Simulation summary

At the rev-vdW-DF2//r2SCAN+rVV10 level, the reaction Si3H8 → SiH2(SiH3)* + SiH3* on amorphous HfO2 with 6.7 OH per nm² (1.19 nm² cell) (remark: not checked against measurements; one patch of a glass that a learned potential made; other bonds change too) shows a reaction energy from the separated reactants to the adsorbed products of -0.34 eV.